crystal; case; method; remark; log10 of the rate constant in cm³ molecule⁻¹ s⁻¹ (100 °C, high-pressure limit); log10 of the rate constant in cm³ molecule⁻¹ s⁻¹ (200 °C, high-pressure limit); log10 of the rate constant in cm³ molecule⁻¹ s⁻¹ (300 °C, high-pressure limit); log10 of the rate constant in cm³ molecule⁻¹ s⁻¹ (400 °C, high-pressure limit)
ligand redistribution RhCl(PF3)2(g) + SiH2I2(g) → RhI(PF3)2(g) + SiH2ClI(g); -; transition-state theory with Eckart tunneling on r2SCAN-D4//ωB97X-D3(BJ); "not checked against measurements; overstated, as the saddle lies below the reactants"; -9.8; -10.4; -11.4; -12.1
gas-phase reaction MoCl4 + H2O2 → Mo(OOH)Cl3 + HCl; -; transition-state theory with Eckart tunneling on ωB97M-V//ωB97X-D3(BJ); this method missed its lab check on rates; -15.0; -14.8; -14.6; -14.4
gas-phase conversion of Cu(acac) to CuH(CH3O)(acac) by oxidative addition of CH3OH; acac: acetylacetonate; transition-state theory with Eckart tunneling on PW6B95-D3(BJ)//ωB97X-D3(BJ); "the same calculation in ωB97M-V missed its lab check on rates; may be far slower at low pressure"; -30.3; -27.0; -24.8; -23.3
gas-phase reaction WH3F3 + H2 → WH4F2 + HF; -; transition-state theory with Eckart tunneling on ωB97M-V//ωB97X-D3(BJ); this method missed its lab check on rates; -28.2; -24.8; -22.6; -21.0